Simulation summary

[DFT-PBEsol] Si(111), with one OH on each top Si atom, band of the Hf-O stretch of O bonded to Hf and Si (mixed with the motion of the slab's own bonds; one mode per cell) at the reacting site after the step O-H* + HfCl4 → O-HfCl3* + HCl, 1.2 nm² cell (remark: an idealized termination; the product may have lower forms): harmonic vibrational wavenumber ν̃ = 462 cm^-1
[DFT-PBEsol] amorphous InGaZnO4 with 6.9 OH per nm², band of the W-F stretch of F bonded to W (one mode per cell) at the reacting site after the step O-WF5* + H2O → O-WF4(OH)* + HF (earlier: WF6 binds at O-H and loses F as HF), 1.2 nm² cell (remark: such values missed their lab check in r2SCAN+rVV10; one small patch, and a learned potential made the glass; the product may have lower forms): harmonic vibrational wavenumber ν̃ = 592 cm^-1
[r2SCAN+rVV10] α-cristobalite SiO2(101) with a single-silanol density of 4.9 nm⁻², band of the skeletal bend at Al bonded to C and three O (mixed with the rock of CH3 bonded to C; one mode per cell) at the reacting site after the step O-SiMe3* + [AlMe2(OiPr)]2 → O-Al2Me3(OiPr)2* + SiMe4 (earlier: SiMe3(NMe2) binds at O-H and loses NMe2 as HNMe2), 1.6 nm² cell (remark: such values missed their lab check in r2SCAN+rVV10; the product may have lower forms; less sure, as it couples to atoms that were held): harmonic vibrational wavenumber ν̃ = 340 cm^-1, harmonic band position after H → D exchange = 293 cm^-1
[DFT-r2SCAN] β-Si3N4 [P63/m], Ge on Si's site next to Si on N's site, charge +2, Cs symmetry, local vibrational mode: the 2nd highest of 3, mostly of atoms other than the defect's Si, in a phonon gap (remark: its lab check passed, but had no case like this): ω_harm = 807 cm^-1
[HSE06 at r2SCAN's lattice] zincite (zinc oxide), pair made of a N-on-O substitution and a S-on-O substitution (N_O–S_O), charge +2, C1 symmetry, local vibrational mode: the 3rd highest of 4, mainly a stretch of Zn-S, in a phonon gap (remark: its lab check passed, but had no case like this): ω_harm = 309 cm^-1
[r2SCAN+rVV10] uncovered (0001) face of ruthenium, loss peak (mostly the umbrella of CH3 bonded to Ru and Si) in the infrared difference spectrum (after less before, reacting groups only, field normal to the surface, 20 cm-1 line width) of the step SiMe3* → SiMe2* + Me* (earlier: SiMe3(NMe2) dissociates at its bond to NMe2), 1.0 nm² cell (remark: such values missed their lab check in r2SCAN+rVV10; the product may have lower forms): harmonic vibrational wavenumber ν̃ = 1302 cm^-1
[DFT-r2SCAN] HfO2 [Pca21], Sc on Hf's site next to interstitial H, charge -2, C1 symmetry, local vibrational mode: the highest of 3: ω_harm = 1567 cm^-1, harmonic LVM frequency ω after D-for-H substitution at the defect = 1119 cm^-1
[DFT-PBEsol] OH-terminated α-Al2O3(0001) with 15.3 bridging OH nm⁻², band of the bend of OH bonded to two Al (mixed with the wag of CH2 bonded to C and Ru; the 2nd highest in wavenumber of 3 such; one mode per cell) at the reacting site after the step Ru(dmbd)(CO)3 → Ru(dmbd)(CO)2* + CO (dmbd = 2,3-dimethylbutadiene), 1.4 nm² cell (remark: such values missed their lab check in r2SCAN+rVV10; the product may have lower forms): harmonic vibrational wavenumber ν̃ = 823 cm^-1
[rev-vdW-DF2] uncovered (111) face of rhodium, band of the C-H stretch of CH3 bonded to two Rh (the higher in wavenumber of 2 such; one mode per cell) at the reacting site after the step OMe* → O* + CH3* (earlier: OMe is adsorbed alone), 1.0 nm² cell (remark: such values missed their lab check in r2SCAN+rVV10; the product may have lower forms): harmonic vibrational wavenumber ν̃ = 2929 cm^-1
[PBEsol at r2SCAN's lattice] carbon (C) [Fd-3m], pair made of Mg at a substitutional site and a native C interstitial (Mg_C–C_i), charge -2, C1 but nearly Cs symmetry, local vibrational mode: the 2nd highest of 2 found about its light atoms, mostly of atoms other than the defect's C (remark: the defect has a further local mode, which wasn't calculated): ω_harm = 1442 cm^-1
[DFT-r2SCAN] rhombohedral LaAlO3 [R-3c], N on O's site next to Si on Al's site, charge 0, C1 symmetry, local vibrational mode: the only one, mainly a stretch of Si-N (remark: its lab check passed, but had no case like this): ω_harm = 855 cm^-1, harmonic LVM frequency ω with ³⁰Si instead of ²⁸Si as the defect Si atom = 853 cm^-1, ν̃_harm (¹⁴N → ¹⁵N at the defect's N) = 834 cm^-1
[HSE06 at r2SCAN's lattice] HZO (HfZrO4) [Pc], N-on-O substitution (N_O), polar orthorhombic phase, Hf and Zr in alternate (001) planes, charge +2, at a 3-fold site of O, C1 symmetry, local vibrational mode: the only one, mainly a stretch of O-N (remark: its lab check passed, but had no case like this): ω_harm = 1051 cm^-1